DFT results

crystal; space group; case; functional; E_strained − E_unstrained [meV/atom]; average in-plane normal stress (+ tensile, − compressive) [GPa]
chlorothiazide form I (C7H6ClN3O4S2); -; +0.5% (001) biaxial strain; r2SCAN+D3(BJ)-ATM; 0.030; 0.125
SnPb7Se4Te4; Pm; -1.6% biaxial strain in the (010) plane; r2SCAN+rVV10; 4.500; -1.482